Computed values

[r²SCAN+rVV10] melt-quenched amorphous Te-S-Ge (35 at.% S and 13 at.% Ge, balance Te) (remark: a learned potential made the glass; this method failed its lab check; its conductivities tend to be low): κAF at 300 K = 0.133 W m⁻¹ K⁻¹, thermal diffusivity (300 K) = 0.109 mm²/s
[r²SCAN+rVV10] amorphous Zn58Sn31Mg11 oxide (remark: a learned potential made the glass; this method failed its lab check; its conductivities tend to be low): κAF at 300 K = 0.817 W m⁻¹ K⁻¹, thermal diffusivity (300 K) = 0.307 mm²/s
[r²SCAN+rVV10] amorphous Ge50Si14Se36 (remark: a learned potential made the glass; this method failed its lab check; its conductivities tend to be low): κAF at 300 K = 0.238 W m⁻¹ K⁻¹, thermal diffusivity (300 K) = 0.157 mm²/s
[r²SCAN+rVV10] amorphous Si94La6 oxynitride with 35% N (remark: a learned potential made the glass; this method failed its lab check; its conductivities tend to be low): κAF at 300 K = 0.967 W m⁻¹ K⁻¹, thermal diffusivity (300 K) = 0.529 mm²/s